DFT results

formula & space group & case & method & remark & log₁₀ solubility of Br (Br/host atomic ratio) at 100 °C & log₁₀ solubility of Br (Br/host atomic ratio) at 400 °C & log₁₀ solubility of Br (Br/host atomic ratio) at 800 °C \\
\hline
AlTi & P4/mmm & bromine at an interstitial site (Br_i), under 1 bar of Br2, if no compound forms & r²SCAN & not checked against measurements; run without spin, though r2SCAN would give the crystal moments & -58.7 & -34.8 & -23.7 \\